DFT results

[harmonic transition-state theory on r²SCAN+rVV10//rev-vdW-DF2] reaction Al(N(CH3)2)(Me-amd)* → Al(N(CH3)2)* + Me-amd* on Al-terminated θ-CuAl2(001), Me-amd: N,N'-dimethylacetamidinate (remark: the same calculation in rev-vdW-DF2 missed its lab check on barriers): log10 of the forward rate constant in s⁻¹ (200 °C) = 3.7, log10 of the forward rate constant in s⁻¹ (300 °C) = 5.4, log10 of the forward rate constant in s⁻¹ (400 °C) = 6.6, log10 of the backward rate constant in s⁻¹ (300 °C, per site at unit coverages) = 4.9
[harmonic transition-state theory on r²SCAN+rVV10//rev-vdW-DF2] reaction dmbd* → CH3C(CH)C(CH2)CH3* + H* on Ru(0001), dmbd: 2,3-dimethylbutadiene (remark: the same calculation in rev-vdW-DF2 missed its lab check on barriers): log10 of the forward rate constant in s⁻¹ (200 °C) = 11.8, log10 of the forward rate constant in s⁻¹ (300 °C) = 12.1, log10 of the forward rate constant in s⁻¹ (400 °C) = 12.3, log10 of the backward rate constant in s⁻¹ (300 °C, per site at unit coverages) = 7.0, log10 of the reaction probability per collision from the gas (300 °C) = 0.0
[harmonic transition-state theory on optB88-vdW//rev-vdW-DF2] splitting of surface-bound MoNCl into surface-bound MoCl and one nitrogen adatom on the (001) face of beta-Mo₂N terminated by molybdenum and nitrogen (remark: the same calculation in rev-vdW-DF2 missed its lab check on barriers; the surface itself rearranges): log10 of the forward rate constant in s⁻¹ (200 °C) = 3.9, log10 of the forward rate constant in s⁻¹ (300 °C) = 5.5, log10 of the forward rate constant in s⁻¹ (400 °C) = 6.6, log10 of the backward rate constant in s⁻¹ (300 °C, per site at unit coverages) = 8.3
[harmonic transition-state theory on rev-vdW-DF2] reaction Mo(C6H6)2* + O* → Mo(cyclo[CCHCHCHCHCH])(C6H6)* + OH* on Mo(110) precovered with 4.6 O per nm², 1.75 nm² cell (remark: this method missed its lab check on clean surfaces' barriers; may be too fast, as any rise to the separated fragments isn't counted): log10 of the forward rate constant in s⁻¹ (200 °C, per site at unit coverages) = -2.2, log10 of the forward rate constant in s⁻¹ (300 °C, per site at unit coverages) = 0.5, log10 of the forward rate constant in s⁻¹ (400 °C, per site at unit coverages) = 2.3
[harmonic transition-state theory on r²SCAN+rVV10//rev-vdW-DF2] dissociation of adsorbed CHNH into adsorbed HCN and H on Ir(111) (remark: the same calculation in rev-vdW-DF2 missed its lab check on barriers): log10 of the forward rate constant in s⁻¹ (200 °C) = 0.2, log10 of the forward rate constant in s⁻¹ (300 °C) = 2.5, log10 of the forward rate constant in s⁻¹ (400 °C) = 4.1, log10 of the backward rate constant in s⁻¹ (300 °C, per site at unit coverages) = 4.6
[harmonic transition-state theory on optB88-vdW//rev-vdW-DF2] the reaction Ta(NH2)F* → Ta(NH)F* + H* on N-terminated ε-TaN(10-11) (remark: the same calculation in rev-vdW-DF2 missed its lab check on barriers): log10 of the forward rate constant in s⁻¹ (200 °C) = 5.5, log10 of the forward rate constant in s⁻¹ (300 °C) = 6.9, log10 of the forward rate constant in s⁻¹ (400 °C) = 7.8, log10 of the backward rate constant in s⁻¹ (300 °C, per site at unit coverages) = -2.7
[harmonic transition-state theory on RPBE//rev-vdW-DF2] the reaction C2H4* + O* → CH2CH* + OH* on W(110): log10 of the forward rate constant in s⁻¹ (200 °C, per site at unit coverages) = -1.4, log10 of the forward rate constant in s⁻¹ (300 °C, per site at unit coverages) = 1.1, log10 of the forward rate constant in s⁻¹ (400 °C, per site at unit coverages) = 3.0, log10 of the backward rate constant in s⁻¹ (300 °C, per site at unit coverages) = 6.8
[harmonic transition-state theory on optB88-vdW//rev-vdW-DF2] bond scission of adsorbed CH₃N(CH₂)CH₃ that gives N(CH₃)₂* and CH₂* on the Al-terminated (110) surface of Al₃Ta (remark: the same calculation in rev-vdW-DF2 missed its lab check on barriers): log10 of the forward rate constant in s⁻¹ (200 °C) = -1.3, log10 of the forward rate constant in s⁻¹ (300 °C) = 1.4, log10 of the forward rate constant in s⁻¹ (400 °C) = 3.3, log10 of the backward rate constant in s⁻¹ (300 °C, per site at unit coverages) = -3.6
[harmonic transition-state theory on r²SCAN+rVV10//rev-vdW-DF2] isomerization of the cyclic adsorbate cyclo[C(CHC)CCHCHCH]* to ring-opened CCHCHCHCCHC* on Rh(211) (remark: the same calculation in rev-vdW-DF2 missed its lab check on barriers; the slab's lower magnetic state isn't used): log10 of the forward rate constant in s⁻¹ (200 °C) = 2.7, log10 of the forward rate constant in s⁻¹ (300 °C) = 4.6, log10 of the forward rate constant in s⁻¹ (400 °C) = 5.9, log10 of the backward rate constant in s⁻¹ (300 °C) = 2.5
[harmonic transition-state theory on RPBE//rev-vdW-DF2] the reaction Al(acac)Cl* → Al(acac)* + Cl* on Al/Rh-terminated RhAl(110), acac: acetylacetonate: log10 of the forward rate constant in s⁻¹ (200 °C) = 13.0, log10 of the forward rate constant in s⁻¹ (300 °C) = 13.1, log10 of the forward rate constant in s⁻¹ (400 °C) = 13.1, log10 of the backward rate constant in s⁻¹ (300 °C, per site at unit coverages) = 5.0
[harmonic transition-state theory on RPBE//rev-vdW-DF2] dissociation of adsorbed MoO(OH) into adsorbed MoO and OH on Si-terminated hexagonal MoSi₂(101̄1) (remark: the barrier may be far too high, as the path may not begin at the reactant's lowest pose): log10 of the forward rate constant in s⁻¹ (200 °C) = 3.2, log10 of the forward rate constant in s⁻¹ (300 °C) = 5.0, log10 of the forward rate constant in s⁻¹ (400 °C) = 6.2, log10 of the backward rate constant in s⁻¹ (300 °C, per site at unit coverages) = 7.1
[harmonic transition-state theory on optB88-vdW//rev-vdW-DF2] splitting of chemisorbed CH₃CH₂CH₂ into adsorbed CH₃CHCH₂ and a hydrogen adatom on Si-terminated C54-type TiSi₂(111) (remark: the same calculation in rev-vdW-DF2 missed its lab check on barriers): log10 of the forward rate constant in s⁻¹ (200 °C) = 0.7, log10 of the forward rate constant in s⁻¹ (300 °C) = 2.9, log10 of the forward rate constant in s⁻¹ (400 °C) = 4.4, log10 of the backward rate constant in s⁻¹ (300 °C, per site at unit coverages) = 6.5
[harmonic transition-state theory on r²SCAN+rVV10//rev-vdW-DF2] reaction Ir(Me-amd)(CO)2* → Ir(Me-amd)(CO)* + CO* on Al/Ir-terminated IrAl(110), Me-amd: N,N'-dimethylacetamidinate (remark: the same calculation in rev-vdW-DF2 missed its lab check on barriers): log10 of the forward rate constant in s⁻¹ (200 °C) = 10.2, log10 of the forward rate constant in s⁻¹ (300 °C) = 10.9, log10 of the forward rate constant in s⁻¹ (400 °C) = 11.3, log10 of the backward rate constant in s⁻¹ (300 °C, per site at unit coverages) = 2.1, log10 of the reaction probability per collision from the gas (300 °C) = 0.0
[harmonic transition-state theory on r²SCAN+rVV10//rev-vdW-DF2] the reaction CH3NH2* → CH3NH* + H* on Si-terminated ZrSi2(021) (axes c < a < b) (remark: the same calculation in rev-vdW-DF2 missed its lab check on barriers): log10 of the forward rate constant in s⁻¹ (200 °C) = 6.9, log10 of the forward rate constant in s⁻¹ (300 °C) = 7.9, log10 of the forward rate constant in s⁻¹ (400 °C) = 8.6, log10 of the backward rate constant in s⁻¹ (300 °C, per site at unit coverages) = -3.7, log10 of the reaction probability per collision from the gas (300 °C) = -0.2
[harmonic transition-state theory on RPBE//rev-vdW-DF2] the reaction CH3C(CH3)O* → CH3CCH3* + O* on Al-terminated Al3Ti(110): log10 of the forward rate constant in s⁻¹ (200 °C) = 12.1, log10 of the forward rate constant in s⁻¹ (300 °C) = 12.4, log10 of the forward rate constant in s⁻¹ (400 °C) = 12.6, log10 of the backward rate constant in s⁻¹ (300 °C, per site at unit coverages) = 1.1, log10 of the reaction probability per collision from the gas (300 °C) = -5.8
[harmonic transition-state theory on RPBE//rev-vdW-DF2] the reaction TiCl2* → TiCl* + Cl* on N/Ti-terminated TiN(100) (remark: the saddle has no imaginary mode on a rigid slab): log10 of the forward rate constant in s⁻¹ (200 °C) = -3.6, log10 of the forward rate constant in s⁻¹ (300 °C) = -0.7, log10 of the forward rate constant in s⁻¹ (400 °C) = 1.3, log10 of the backward rate constant in s⁻¹ (300 °C, per site at unit coverages) = 10.2